Simulation summary

MACE-MPA-0 (machine-learned potential) run on Cs4Cl3Br (No. 65), point defect I_Cl (site 2 of 2), sublattice concentration 1/12 finished: substitution energy = 0.83 eV
DFT-PBEsol run on orthorhombic lanthanum tantalate, point defect Hf_La, sublattice concentration 1/4 finished: substitution energy = 1.60 eV
DFT-HSE06 run on tetragonal silicon disulfide, point defect Cr_Si, sublattice concentration 1/8 finished: substitution energy = 2.62 eV
PET-OMat-S (machine-learned potential) run on Au4VSc (No. 123), point defect Ag_Au (next to 5 Au, 4 Sc and 1 V), sublattice concentration 1/16 finished: substitution energy = 0.66 eV
PET-OMat-S+D3(BJ) (machine-learned potential) run on ZrI2Cl (No. 38), point defect S_I (site 2 of 3), sublattice concentration 1/16 finished: substitution energy = -0.22 eV
DFT-r2SCAN run on CuBaAs (No. 109), point defect S_As, sublattice concentration 1/10 finished: substitution energy = -0.57 eV
rev-vdW-DF2 run on 1T-SnSe2 (P-3m1), Bi substituting for Se, 1 in 18 finished: substitution energy = 1.31 eV
optB86b-vdW run on tin ditelluride (No. 186), point defect Al_Sn, sublattice concentration 1/8 (remark: doubtful: it includes the strain energy of another functional's geometry) finished: substitution energy = -0.49 eV
MS1 run on PdTa2S6 (No. 12), point defect W_Ta, sublattice concentration 1/6 (remark: doubtful: it includes the strain energy of another functional's geometry) finished: substitution energy = 1.85 eV
MS-PBEl run on HfNi2Si2 (P4/nmm), Ti substituting for Hf, 1 in 8 (remark: doubtful: it includes the strain energy of another functional's geometry) finished: substitution energy = 0.62 eV
DFT-HSE06 run on InGa4P2Sb3 (Cm), S substituting for Sb (next to 2 Ga and 2 In), 1 in 9 finished: substitution energy = -0.10 eV
DFT (LDA) run on Ba2VN3 (Cmce), Ge substituting for N (site 2 of 3), 1 in 12 (remark: doubtful: it includes the strain energy of another functional's geometry) finished: substitution energy = 3.53 eV
vdW-DF3-opt1 run on Sn2GeSi2 (No. 1), point defect As_Si (site 2 of 4), sublattice concentration 1/12 (remark: doubtful: it includes the strain energy of another functional's geometry) finished: substitution energy = 0.25 eV
PET-OMAD-S (machine-learned potential) run on Sr2MgAu3Al4 (C222), Si substituting for Al (site 1 of 3), 1 in 12 finished: substitution energy = 0.30 eV
TM run on Al2GaInN4 (No. 38), point defect As_N (next to 2 Al and 2 Ga), sublattice concentration 1/32 (remark: doubtful: it includes the strain energy of another functional's geometry) finished: substitution energy = 2.03 eV
DFT-r2SCAN run on Al3Pd3PtSi (No. 146), point defect Ga_Pt, sublattice concentration 1/4 finished: substitution energy = 3.24 eV
DFT-PBEsol run on SiGe (P4122), Sb substituting for Si, 1 in 32 (remark: doubtful) finished: substitution energy = 0.77 eV
PET-OMat-S (machine-learned potential) run on NiCo2B (No. 5), point defect Pd_Ni, sublattice concentration 1/8 finished: substitution energy = 0.75 eV
DFT-HSE06 run on Al2Au7Mg (No. 69), point defect Ag_Au (11-fold site), sublattice concentration 1/21 (remark: doubtful: it includes the strain energy of another functional's geometry) finished: substitution energy = 0.37 eV
DFT-PBEsol run on Zn4Ca2GeSi3 (No. 21), point defect As_Si (5-fold site), sublattice concentration 1/9 finished: substitution energy = -0.39 eV
optB88-vdW run on Sn4SeTe3 (P2/c), Sb substituting for Se, 1 in 4 (remark: doubtful: it includes the strain energy of another functional's geometry) finished: substitution energy = 1.00 eV
WC run on MoTaN (No. 129), point defect Ca_Ta, sublattice concentration 1/8 (remark: doubtful: it includes the strain energy of another functional's geometry) finished: substitution energy = 0.27 eV
DFT-r2SCAN run on PtTa4 (No. 87), point defect Pd_Pt, sublattice concentration 1/5 finished: substitution energy = 1.01 eV
PET-OMat-S (machine-learned potential) run on SnSb2Te4 (R-3m), Cl substituting for Te (3-fold site), 1 in 16 (remark: doubtful: it includes the strain energy of another functional's geometry) finished: substitution energy = -0.62 eV